CuGaTeS [Cc] by HSE => average distance from S to its 4 nearest neighbors 2.331 Å, average distance from Te to its 4 nearest neighbors 2.609 Å